{"compound": "Si–Si bond rupture in aqueous medium with OH⁻ as the etching species (silicon represented by the cluster SiH(SiH3)2–SiH3)", "system": "no additional explicit waters, 1 M etchant, associative pathway", "method": "LC-ωPBE-D3(BJ)/SMD//B3LYP-D4", "remark": "this method missed its lab check; the change with temperature is unreliable; with so few waters the barrier may be far off", "log10 of the pseudo-first-order Eyring rate constant per bond in s⁻¹ at 80 °C and 1 mol/L etchant": 6.6}
{"compound": "the aqueous cleavage of the Si-Si bond of Si(OH)3-Si(SiH3)3 (a cluster model of silicon) by HF", "system": "3 further explicit waters, etchant at 1 mol/L, associative path", "method": "PBE0-D3(BJ)/SMD//B3LYP-D4", "remark": "this method missed its lab check; the change with temperature is unreliable", "log10 of the pseudo-first-order Eyring rate constant per bond in s⁻¹ at 80 °C and 1 mol/L etchant": 3.1}